crystal	system	functional	remark	result
bare NiAl(110)	ordered monolayer of the carboxylic acid C19H38O2 (R-COOH → RCOO* + ½ H2, R = octadecyl)	optB88-vdW on rev-vdW-DF2 geometries	this kind of calculation missed its lab check	grafting density that minimizes the energy per molecule (candidates 3.46 and 4.33) 4.33 molecules/nm²
adsorbate-free Al(111) surface	ordered monolayer of the thiol C6H5F9S (R-SH → RS* + ½ H2, R = 1H,1H,2H,2H-perfluorohexyl)	BEEF-vdW on rev-vdW-DF2 geometries	this kind of calculation missed its lab check	grafting density giving the lowest per-molecule energy (of 2.42, 2.9 and 3.63) 3.63 molecules/nm²